formula & case & theory & remark & result \\
\hline
the reaction CH3I* → CH3* + I* on Al/Ni-terminated NiAl(110) & - & optB88-vdW//rev-vdW-DF2 & the same calculation in rev-vdW-DF2 missed its lab check & activation barrier from the adsorbed reactant 0.51 eV; energy of the transition state relative to the gas-phase reactant 0.01 eV \\
diamond cubic Si & Au$_\text{i}$, charge 0, spin 1/2, about Td symmetry, nucleus: Si with 4 Si at 2.35 to 2.44 Å and 1 Au at 2.77 Å, 2.77 Å from the atom with the most spin, mean of 6 alike & PBEsol on HSE06 geometries & this charge is never the stable one; probably depends on the cell's size & net spin on the atom (in its Voronoi cell) 0.013 electrons \\
a bilayer of α-In2Se3 (fourfold side up) on α-In2Se3 (fourfold side down) in AbBcA BcAaB stacking & sites lettered from the bottom, anions in capitals & rev-vdW-DF2 with spin-orbit coupling & not checked against measurements & valence band maximum relative to the vacuum above (at 0.38 of the way from Γ to K) -5.208 eV; share of the valence band maximum on layer 1 from the bottom 50 %; share of the valence band maximum on layer 2 from the bottom 50 %; conduction band minimum relative to the vacuum above (at Γ) -4.766 eV; share of the conduction band minimum on layer 1 from the bottom 50 %; share of the conduction band minimum on layer 2 from the bottom 50 % \\
POF$_3$(ads) on Co(0001) & - & rev-vdW-DF2 & some starts fell apart, so it may be short-lived & O-P bond length within the adsorbate 1.46 Å; P-F bond length within the adsorbate 1.54 Å \\
amorphous In-Ga-Zn-O (In:Ga:Zn = 2:2:1) & Ga atom (bonded to 4 O; 3.68 Å from the defect) at interstitial H (charge +1; as a hydroxyl; nearest metals Zn at 2.3 Å, In at 2.5 Å, Zn at 2.6 Å, In at 2.6 Å and In at 2.8 Å) & r2SCAN meta-GGA & such values missed their lab check; a learned potential made the glass & quadrupole coupling C_Q of ⁷¹Ga -12.1 MHz; field-gradient asymmetry η 0.72 \\
gas-phase dissociative ionization e⁻ + InMe(NMe2) → InMe⁺ + NMe2 + 2 e⁻ & - & r²SCAN-D4//ωB97X-D3(BJ) & not checked against measurements & thermochemical threshold energy at 0 K 8.31 eV \\
Si-terminated NbSi$_2$(10$\bar{1}$2) with one Nb atom 0.7 Å below the surface replaced by As & As displaced from the lattice site after relaxation & RPBE on rescaled rev-vdW-DF2 geometries & the same calculation in rev-vdW-DF2 missed its lab check on pure metals; reference state: metastable, as a structure with a displaced host atom lies lower & segregation energy (from the like site 4.1 Å deep, negative if this site is favored) -2.69 eV \\
the gas-phase dissociative ionization e⁻ + Mo(C2H4)(CO)5 → Mo(C2H4)(CO)4 + CO⁺ + 2 e⁻ & - & ωB97M-V//ωB97X-D3(BJ) & not checked against measurements & thermochemical threshold energy at 0 K 15.61 eV \\